First-principles data

Calculations on the $\mathrm{N_{i}}$–$\mathrm{Fe_{Ga}}$ complex in hexagonal gallium nitride (charge +2, spin 2, about C1 symmetry, nucleus: Ga with 4 N at 1.93 to 1.96 Å, 3.18 Å from the atom with the most spin) with PBEsol on HSE06 geometries (remark: may be spin-contaminated) yield a ⁶⁹Ga quadrupole coupling constant of -7.97 MHz and a Voronoi atomic spin population ρ of 0.010 electrons.

With DD-RSH-CAM, we obtain for a $\mathrm{Co_{B}}$ center in monoclinic Al$_{7}$BN$_{8}$ [Cm] (an ordered alloy) (remark: less sure for a partly filled d or f shell; this method missed its lab check) a trap level E$_{t}$ − E$_{v}$ (1−/0) of 1.95 eV and a trap depth E$_{c}$ − E$_{t}$ (1−/0) of 3.95 eV.

Calculations on a surface Hf atom (bonded to 5 O and H, and to C of the adsorbate; 0.8 Å below the adsorbate-free surface's top heavy atom) beside intact adsorbed ZnEt2 on bare (001) surface of monoclinic HfO$_{2}$ (coverage 0.95 per nm²) with HSE06 ΔSCF on r2SCAN+rVV10 geometries (remark: its lab check passed, but had no case like this; the surface is metastable, as it has a lower form; its calibration, in a metal, may not carry over; less sure for a transition metal in a compound) yield an E$_{B}$(Hf 4f7/2) (adsorbate-free surface E$_{vac}$ = 0, calibrated to one experimental line) of 22.37 eV.

Calculations on an O atom (bonded to 1 In and 2 Ga; 3.13 Å from the defect) at an O vacancy holding two H (charge 0; as two H on metals; the missing O was bonded to 3 In and 1 Ga; nearest metals Ga at 1.9 Å, In at 2.3 Å, In at 2.4 Å, In at 2.8 Å and Zn at 3.3 Å) in low-density amorphous structure of InGaZnO$_{4}$ at 5.53 grams per cubic centimetre with HSE06 on r2SCAN geometries (remark: such values missed their lab check; a learned potential made the glass; includes a lasting rearrangement of the glass) yield a ¹⁷O quadrupole coupling C_Q (eQV_zz/h) of 4.45 MHz.

Calculations on cubic AlAs (aluminum arsenide) [F-43m] (in shear on (110) along [001], other stresses relaxed) with HSE06 on r2SCAN geometries (remark: the same calculation in r2SCAN missed its lab check) yield a theoretical shear strength estimated at the r2SCAN peak-stress strain of 15.9 GPa.

With r2SCAN+rVV10 on rescaled PBEsol geometries, we obtain for the solute Ga on the (100) surface of Cu [Fm-3m] (unreconstructed, with the step along [011], on the vicinal (9 -1 1) surface with terraces 11.4 Å wide, one Ga per 7.6 Å of step, relative to Ga in place of a top-layer Cu atom in the terrace's middle) (remark: not checked against measurements) a site energy E$_{site}$ of an impurity substituting for a host Cu atom in the step-edge row of -0.07 eV, a site energy for substitution of a top-layer Cu atom at the foot of the step of 0.12 eV, a site energy E$_{site}$ as an adatom attached to the step edge (bulk reference for the extra host Cu atom) of 0.17 eV and a site energy as a terrace adatom (extra Cu atom referenced to the bulk) of 0.56 eV.

Calculations on the gas-phase ion-pair formation e⁻ + ZrF(NMe2) → ZrF⁻ + NMe2⁺ (rearranged) + e⁻ with ωB97M-V//ωB97X-D3(BJ) (remark: not checked against measurements; a ground state's spin is unsure) yield a thermochemical threshold E$_{th}$(0 K) of 8.64 eV.

Calculations on SiGe (space group F-43m) doped with Mg to 1.5×10²¹ cm⁻³ (6.25% substitution of Ge) (ordered alloy, periodic array of neutral dopants, at the undoped r2SCAN lattice, no spin-orbit coupling) with LAK on r2SCAN geometries (remark: not checked against measurements) yield an E$_{c}$(L) − E$_{CBM}$ in the undoped host of 0.450 eV.

Calculations on one Cl atom replacing one O atom in amorphous Ga-Zn oxide (Ga:Zn atomic ratio 2:1) (at an O site originally bonded to Ga at 1.82 Å, Ga at 1.84 Å, Zn at 1.95 Å) with r2SCAN meta-GGA (remark: a learned potential made the glass; not checked against measurements; one site in one model) yield an incorporation energy of ½Cl$_{2}$ into the O vacancy (initial charge 0, final charge +1, Fermi energy at the CBM, negative if exothermic) of -1.57 eV and an incorporation energy of ½Cl$_{2}$ into the O vacancy (initial charge +2, final charge +1, Fermi energy at the CBM, negative if exothermic) of -2.25 eV.

With r2SCAN on r2SCAN+rVV10 geometries, we obtain for intact adsorbed SnCl4 on (101) surface of α-cristobalite SiO$_{2}$ bearing 2.4 trimethylsiloxy and 2.4 OH groups per square nanometer (coverage 0.61 per nm²) (remark: one of several forms of this termination) a change in vacuum level on adsorption (after minus before) of 0.52 eV.

Calculations on Zr(CH3)CpCl2 adsorbed on Al-terminated D023-ZrAl3(110) with rev-vdW-DF2 yield a net QTAIM charge on the adsorbate of -1.13 e, a ΔΦ upon adsorption (1 adsorbate per 1.47 nm²) of -0.35 eV and a highest-frequency harmonic mode of the adsorbate of 3169 cm⁻¹.

Calculations on a Pt atom (in C3H9Pt; bonded to 3 C, and to 4 Al of the surface) of reacted Pt(MeCp)Me3 (split into C3H9Pt (on Al) and C6H7 (on Al)) on bare Al(111) (coverage 0.91 per nm²) with PBEsol ΔSCF on r2SCAN+rVV10 geometries (remark: its lab check passed, but had no case like this; its calibration, in a metal, may not carry over; other products may be lower; less sure for a transition metal in a compound) yield a BE(Pt 4f7/2) relative to the Fermi edge with single-line experimental calibration of 72.61 eV.

Calculations on the ring-opening step cyclo[C(O)CHCHCHCHCH]* -> CHCHCHCHCHCO* on the Rh(100) surface with optB88-vdW//rev-vdW-DF2 (remark: the same calculation in rev-vdW-DF2 missed its lab check) yield an E$_{a}$ from the adsorbed reactant of 1.03 eV.

With RPBE//rev-vdW-DF2, we obtain for the reaction Al(N(CH3)2)3* → Al(N(CH3)2)2* + N(CH3)2* on Al/Ni-terminated NiAl(110) precovered with 2.4 Me-amd per nm² (1.64 nm² cell, Me-amd: N,N'-dimethylacetamidinate) (remark: the saddle has no imaginary mode on a rigid slab; the reactant is unbound in this method, so this means little) an E$_{a}$ from the adsorbed reactant of 1.09 eV.

Calculations on the gas-phase oxidative addition of CH₃CH₂I to RhCl₃ to form Rh(C₂H₅)Cl₃I with ωB97X-D3(BJ) (remark: a ground state's spin is unsure) yield an entropy of activation at 298 K and 1 bar (singlet pathway, from separated reactants) of -182.9 J/(mol K) and a ΔZPE‡ (singlet, relative to separated reactants) of -1.7 kJ mol⁻¹.

Calculations on the reaction Ti(C$_{6}$H$_{6}$)$_{2}$(g) + 1/3 Si$_{3}$H$_{8}$(g) → TiSi(s) + 2 C$_{6}$H$_{6}$(g) + 4/3 H$_{2}$(g) with rev-vdW-DF2 (remark: this method missed its lab check, putting depositions too far uphill) yield a ΔE$_{rxn}$ (electronic) of -1.69 eV, a Gibbs reaction energy at 200 °C, all gases at 1 bar each of -2.80 eV, a Gibbs reaction energy at 300 °C, all gases at 1 bar each of -3.02 eV and a Gibbs reaction energy at 400 °C, all gases at 1 bar each of -3.24 eV.

With HSE06 hybrid DFT, we obtain for the $\mathrm{Mg_{B}}$–$\mathrm{Mg_{B}}$ complex in c-boron nitride (charge 0, spin 1, about C2v symmetry, nucleus: B with 4 N at 1.50 to 1.63 Å, 3.44 Å from the atom with the most spin, mean of 2 alike) (remark: probably depends on the cell's size) a ¹¹B quadrupolar coupling constant C$_{Q}$ of -0.69 MHz, an electric field gradient asymmetry parameter of 0.33, a Voronoi atomic spin population ρ of -0.001 electrons, a s-projected spin magnetization within the atom's PAW sphere of -0.002 electrons and a N$_{p}$↑ − N$_{p}$↓ in the atom's PAW sphere of -0.002 electrons.

Calculations on a Si-site vacancy adjacent to a vanadium-for-Si substitution in 4H-silicon carbide [P6$_{3}$mc] (4H polytype, charge -2, spin 1/2, on the hexagonal site of Si and the quasi-cubic site of Si, about C1 symmetry, nucleus: C with 4 Si at 1.88 to 1.91 Å, 2.93 Å from the atom with the most spin) with r2SCAN on HSE06 geometries (remark: the ground state is unsure) yield a Voronoi atomic spin population ρ of 0.049 electrons.

With r2SCAN+rVV10, we obtain for AlN with dual cation substitution by Zn (16.7%) and Hf (16.7%) in the layered-hexagonal (h-BN-type) phase, layers held planar (clamped to the wurtzite phase's (0001) plane at -1% biaxial strain, one quasi-random Al32Zn8Hf8N48 cell) an average Bader charge of Al of 2.52 e, an average Bader charge of Zn of 1.10 e, an average Bader charge of Hf of 2.32 e and an average Bader charge of N of -2.25 e.

With RPBE//rev-vdW-DF2, we obtain for the reaction Ru(acac)* → Ru(CH3C(O)CHC(CH2)O)* + H* on Al/Ru-terminated RuAl(110) (acac: acetylacetonate) an E$_{a}$ from the adsorbed reactant of 0.46 eV.

Calculations on Si_In at the In core of the perfect 60° dislocation in cubic InP (indium phosphide) [F-43m] (Burgers vector 1/2⟨110⟩, line along ⟨110⟩, glide plane (111), core structure: glide set, with a 5/7 ring and a single period, one defect per 16.7 Å of line) with r2SCAN meta-GGA (remark: this method missed its lab check in Si; includes the potential of a charged line, which depends on the cell) yield an E$_{b}$ to the dislocation (q = +1, E$_{b}$ > 0 attractive) of 0.62 eV.

Calculations on the reaction AlCpI* → Al(Cp)* + I* on Al/Cu-terminated θ-CuAl2(101) with harmonic transition-state theory on optB88-vdW//rev-vdW-DF2 (remark: the same calculation in rev-vdW-DF2 missed its lab check on barriers) yield a log10 of the forward rate constant in s⁻¹ at 200 °C of 10.6, a log10 of the forward rate constant in s⁻¹ at 300 °C of 11.0, a log10 of the forward rate constant in s⁻¹ at 400 °C of 11.2 and a log10 of the reverse rate constant in s⁻¹ at 300 °C, per site at unit coverages of 8.7.

Calculations on a $\mathrm{Ca_{Sn}}$ center in rutile tin dioxide [P4$_{2}$/mnm] (charge -1, spin 1/2, about Cs symmetry, nucleus: O with 3 Sn at 2.07 to 2.10 Å, 2.84 Å from the atom with the most spin, mean of 2 alike) with r2SCAN on HSE06 geometries yield an eQV_zz/h at the ¹⁷O nucleus of 5.79 MHz and a Voronoi atomic spin population ρ of 0.034 electrons.

With RPBE//r2SCAN+rVV10, we obtain for the reaction PHC(CH3)3* → PC(CH3)3* + H* (decomposition of an adsorbed fragment; the group's H moves to a surface Ge atom that is bonded to its site, and its P atom bonds to a surface Ge atom that is bonded to its site) at neighbouring atoms of two dimers in one row (Ge-PHC(CH3)3 and Ge-H) on Ge(001)-(2×1), bare except at the reaction site (2.56 nm² cell) (remark: r2SCAN+rVV10 missed its lab check on barriers) an activation barrier of 0.96 eV and an energy barrier of the reverse step of 0.60 eV.